Computed values

Within r2SCAN meta-GGA, Zr$_6$B$_3$N$_2$ (C2/m) is found to have an average distance between Zr and its 5 nearest neighbours of 2.374 Å.